Simulation summary

HSE06 run on U2CoS5 (space group C2/c), +1.5% biaxial strain in the (001) plane finished: average volume per atom = 20.1 Å³/atom